First-principles data

r2SCAN+rVV10 run on otherwise clean AlAs(110), reaction CH3* + H* → CH4(g) (recombinative desorption) at two bonded surface atoms (Al-CH3 and As-H), 1.36 nm² cell (remark: charges from the smooth valence density) finished: net charge on the reacting As atom from Bader analysis of the transition state = -1.42 e, net charge on the reacting Al atom from Bader analysis of the transition state = 2.05 e, net charge on the reacting H atom from Bader analysis of the transition state = -0.09 e, net charge on the reacting C atom from Bader analysis of the transition state = -0.55 e